Calculated properties

Calculations on gaseous CoMe (name: methylcobalt) with ωB97M-V//ωB97X-D3(BJ) (remark: a ground state's spin is unsure) yield an E(anion//anion) − E(anion//neutral) of -0.03 eV. With ωB97M-V//ωB97X-D3(BJ), we obtain for gaseous Li(OH) (name: hydroxolithium) (remark: more diffuse functions might bind the anion more) an E(anion//anion) − E(anion//neutral) of -0.02 eV. Calculations on gaseous IrS3 (name: iridium trisulfide) with ωB97M-V//ωB97X-D3(BJ) (remark: spin-contaminated) yield an E(anion//anion) − E(anion//neutral) of -0.07 eV. With ωB97M-V//ωB97X-D3(BJ), we obtain for gaseous LaMe (name: methyllanthanum) an E(anion//anion) − E(anion//neutral) of -0.02 eV. Calculations on gaseous Rh(C4H6) (name: (butadiene)rhodium) with ωB97M-V//ωB97X-D3(BJ) (remark: a ground state's spin is unsure) yield an E(anion//anion) − E(anion//neutral) of -0.09 eV. Calculations on gaseous NiCl2(py) (name: dichloro(pyridine)nickel) with ωB97M-V//ωB97X-D3(BJ) yield an E(anion//anion) − E(anion//neutral) of -0.07 eV. With ωB97M-V//ωB97X-D3(BJ), we obtain for gaseous WHF (name: fluorohydridotungsten) (remark: a ground state's spin is unsure) an E(anion//anion) − E(anion//neutral) of -0.09 eV. With ωB97M-V//ωB97X-D3(BJ), we obtain for gaseous Mo(NtBu)Cl2 (name: (tert-butylimido)dichloromolybdenum) (remark: a ground state's spin is unsure) an E(anion//anion) − E(anion//neutral) of -0.07 eV. Calculations on gaseous NiOF (name: fluorooxonickel) with ωB97M-V//ωB97X-D3(BJ) yield an E(anion//anion) − E(anion//neutral) of -0.03 eV. Calculations on gaseous ZrI2 (name: zirconium diiodide) with ωB97M-V//ωB97X-D3(BJ) (remark: a ground state's spin is unsure) yield an E(anion//anion) − E(anion//neutral) of -0.15 eV. With ωB97M-V//ωB97X-D3(BJ), we obtain for gaseous IrCl (name: iridium monochloride) (remark: a ground state's spin is unsure) an E(anion//anion) − E(anion//neutral) of -0.16 eV. With ωB97M-V//ωB97X-D3(BJ), we obtain for gaseous MoCl (name: molybdenum monochloride) (remark: a ground state's spin is unsure) an E(anion//anion) − E(anion//neutral) of -0.19 eV. Calculations on gaseous Co(allyl) (name: (allyl)cobalt) with ωB97M-V//ωB97X-D3(BJ) (remark: a ground state's spin is unsure) yield an E(anion//anion) − E(anion//neutral) of -0.03 eV. With ωB97M-V//ωB97X-D3(BJ), we obtain for gaseous Fe(CO)3(N2) (name: tricarbonyl(dinitrogen)iron) (remark: spin-contaminated) an E(anion//anion) − E(anion//neutral) of -0.44 eV. Calculations on gaseous Ru(PMe3) (name: (trimethylphosphine)ruthenium) with ωB97M-V//ωB97X-D3(BJ) (remark: spin-contaminated) yield an E(anion//anion) − E(anion//neutral) of -0.06 eV. Calculations on gaseous Ni(OMe)2 (name: dimethoxonickel) with ωB97M-V//ωB97X-D3(BJ) yield an E(anion//anion) − E(anion//neutral) of -0.36 eV. With ωB97M-V//ωB97X-D3(BJ), we obtain for gaseous VS (name: vanadium monosulfide) (remark: a ground state's spin is unsure; spin-contaminated) an E(anion//anion) − E(anion//neutral) of -0.05 eV. Calculations on gaseous InCl(NEt2) (name: chloro(diethylamido)indium) with ωB97M-V//ωB97X-D3(BJ) yield an E(anion//anion) − E(anion//neutral) of -1.01 eV. Calculations on gaseous IrCl(PF3) (name: chloro(trifluorophosphine)iridium) with ωB97M-V//ωB97X-D3(BJ) yield an E(anion//anion) − E(anion//neutral) of -0.27 eV. Calculations on gaseous Ru(O2CH)2 (name: bis(formato)ruthenium) with ωB97M-V//ωB97X-D3(BJ) (remark: a ground state's spin is unsure) yield an E(anion//anion) − E(anion//neutral) of -0.11 eV.